First-principles data

compound & space group & system & theory & mean Fermi velocity [10⁵ m/s] \\
\hline
MnCoAlSi & F-43m & +1.5% uniaxial strain along [111], other dimensions held & DFT (r2SCAN) & 3.443 \\